Calculated properties

amorphous 4:2:3 indium-gallium-zinc oxide, H atom (neighbours In at 1.81 Å (which has 5 O), Zn at 1.99 Å (4 O); nearest O at 2.52 and 2.71 Å; H at 2.16 Å) at an O vacancy holding two H (charge 0; as two H on metals; the missing O was bonded to 3 In and 1 Zn; nearest metals Zn at 2.1 Å, In at 2.2 Å, In at 2.3 Å, In at 2.5 Å and Zn at 3.1 Å) by LAK on r2SCAN geometries (remark: such values missed their lab check, which had only other elements; a learned potential made the glass) -> electric quadrupole coupling constant C_Q of the ²H nucleus 0.058 MHz, EFG asymmetry parameter η 0.07
amorphous form of InGaZnO4, H atom (of a hydroxyl; nearest O at 0.981 and 1.80 Å; its O has Ga at 2.02 Å (which has 6 O), In at 2.23 Å (5 O), In at 2.48 Å (5 O)) at interstitial H (charge +1; as a hydroxyl; nearest metals In at 2.3 Å, Ga at 2.4 Å, In at 2.5 Å, Ga at 2.6 Å and Ga at 2.9 Å) by r2SCAN meta-GGA (remark: such values missed their lab check, which had only other elements; a learned potential made the glass) -> electric quadrupole coupling constant C_Q of the ²H nucleus 0.241 MHz, EFG asymmetry parameter η 0.04
amorphous 2:1:1 indium-gallium-zinc oxide, H atom (of a hydroxyl; nearest O at 0.967 and 2.04 Å; its O has Zn at 2.11 Å (which has 4 O), In at 2.22 Å (4 O), In at 2.26 Å (7 O)) at interstitial H (charge -1; as a hydroxyl; nearest metals Ga at 2.4 Å, In at 2.5 Å, In at 2.6 Å, Zn at 2.7 Å and In at 3.0 Å) by LAK on r2SCAN geometries (remark: such values missed their lab check, which had only other elements; a learned potential made the glass; it may ionize in a larger cell; metals trap two of the electrons, and in HSE06 such forms are almost never as stable as charge +1) -> electric quadrupole coupling constant C_Q of the ²H nucleus 0.288 MHz, EFG asymmetry parameter η 0.04
amorphous 10:1:1 indium-gallium-zinc oxide, H atom (neighbours In at 1.85 Å (which has 4 O), Zn at 1.87 Å (4 O), In at 2.34 Å (3 O); nearest O at 2.42 and 2.47 Å) at an O vacancy holding one H (charge -1; as H on metal; the missing O was bonded to 3 In and 1 Zn; nearest metals In at 1.7 Å, In at 2.0 Å, In at 2.3 Å, In at 3.5 Å and In at 3.9 Å) by HSE06 on r2SCAN geometries (remark: such values missed their lab check, which had only other elements; a learned potential made the glass; it may ionize in a larger cell; metals trap two of the electrons, and in HSE06 such forms are almost never as stable as charge +1) -> electric quadrupole coupling constant C_Q of the ²H nucleus -0.038 MHz, EFG asymmetry parameter η 0.81
amorphous 3:1:2 indium-gallium-zinc oxide, H atom (of a hydroxyl; nearest O at 1.007 and 1.53 Å; its O has Zn at 2.01 Å (which has 5 O), Zn at 2.04 Å (4 O), Zn at 2.08 Å (5 O)) at interstitial H (charge +1; as a hydroxyl; nearest metals Zn at 2.3 Å, Zn at 2.3 Å, Zn at 2.5 Å, In at 2.6 Å and In at 2.7 Å) by r2SCAN meta-GGA (remark: such values missed their lab check, which had only other elements; a learned potential made the glass) -> electric quadrupole coupling constant C_Q of the ²H nucleus 0.170 MHz, EFG asymmetry parameter η 0.06
amorphous 5:1:6 indium-gallium-zinc oxide, H atom (neighbours Zn at 1.74 Å (which has 4 O), Zn at 1.74 Å (3 O), Zn at 1.77 Å (4 O); nearest O at 2.51 and 2.59 Å) at interstitial H (charge -1; as H on metal; nearest metals Zn at 1.7 Å, Zn at 1.7 Å, Zn at 1.8 Å, In at 2.9 Å and Zn at 3.3 Å) by r2SCAN meta-GGA (remark: such values missed their lab check, which had only other elements; a learned potential made the glass; usually not the lowest form at this charge; includes a lasting rearrangement of the glass) -> electric quadrupole coupling constant C_Q of the ²H nucleus -0.026 MHz, EFG asymmetry parameter η 0.81
amorphous 1:3:2 indium-gallium-zinc oxide, H atom (of a hydroxyl; nearest O at 0.974 and 2.28 Å; its O has Zn at 2.13 Å (which has 4 O), In at 2.24 Å (5 O), In at 2.31 Å (5 O)) at interstitial H (charge -1; as a hydroxyl; nearest metals Zn at 2.6 Å, In at 2.6 Å, In at 2.7 Å, Ga at 3.0 Å and Ga at 3.1 Å) by r2SCAN meta-GGA (remark: such values missed their lab check, which had only other elements; a learned potential made the glass; metals trap two of the electrons, and in HSE06 such forms are almost never as stable as charge +1) -> electric quadrupole coupling constant C_Q of the ²H nucleus 0.277 MHz, EFG asymmetry parameter η 0.01
amorphous In-Ga-Zn oxide (In:Ga:Zn = 1:2:1), H atom (neighbours In at 1.78 Å (which has 4 O); nearest O at 2.58 and 2.73 Å) at interstitial H (charge -1; as H on metal; nearest metals In at 1.8 Å, In at 2.6 Å, In at 3.2 Å, In at 3.4 Å and Ga at 3.4 Å) by HSE06 on r2SCAN geometries (remark: such values missed their lab check, which had only other elements; a learned potential made the glass; usually not the lowest form at this charge) -> electric quadrupole coupling constant C_Q of the ²H nucleus 0.049 MHz, EFG asymmetry parameter η 0.10